DFT results

Compound	System	Functional	Remark	Mean Born effective charge of Sr along a [e]	Mean Born effective charge of Sr along b [e]	Mean Born effective charge of Sr along c [e]	Mean Born effective charge of Ba along a [e]	Mean Born effective charge of Ba along b [e]	Mean Born effective charge of Ba along c [e]
coherent, periodic multilayer of rock-salt-type SrO and BaO with layers parallel to (001)	alternating 1 and 1 cation layers, zero stress, space group P4/mmm, pseudocubic axes with a ≤ b	PBEsol on r²SCAN+rVV10 geometries	not checked against measurements; its symmetry isn't settled	2.45	2.45	2.51	2.77	2.77	2.69